First-principles data

When a slab model of the monoclinic ZrO$_{2}$ (-111) surface (P21/c, free-standing, 5 cation layers) (H$_{2}$O coverage of 1 per 44 Å² on each side) is calculated with one-shot HSE06 on r2SCAN+rVV10 orbitals and geometries (remark: not checked against measurements; sensitive to the arrangement of H; the k-mesh can miss a band edge), the mean IE of the two faces is 7.23 eV, the average electron affinity (EA) of the top and bottom surfaces is 1.84 eV and the computed E$_{g}$ (counting any surface states) is 5.39 eV.
When a free-standing (110) film of 6 cation layers cut from tetragonal (P42/nmc) Hf0.5Zr0.5O2 (indexed on a 3.6 × 3.6 × 5.2 Å cell, Hf and Zr in alternate planes, with 1 × (O added as a peroxide) on each face per 26 Å² cell) is calculated with r2SCAN+rVV10 (remark: not checked against measurements; it may have no barrier to the lower form; only metastable; the k-mesh can miss a band edge), the ionization potential (IP) at the face with the higher vacuum level is 7.30 eV, the ionisation energy on the lower-vacuum-level side is 7.22 eV, the E$_{EA}$ on the high-vacuum-level side of the film is 3.36 eV, the electron affinity (EA) on the lower-vacuum-level side is 3.28 eV and the computed E$_{g}$ (counting any surface states) is 3.94 eV.
When a slab model of the monoclinic HfO$_{2}$ (111) surface (P21/c, free-standing, 5 cation layers) (biaxial strain ε = -3%, bare surfaces) is calculated with one-shot HSE06 on r2SCAN+rVV10 orbitals and geometries (remark: this method missed its lab check; the k-mesh can miss a band edge), the bulk-referenced ionization potential (average of the two surfaces) is 8.37 eV.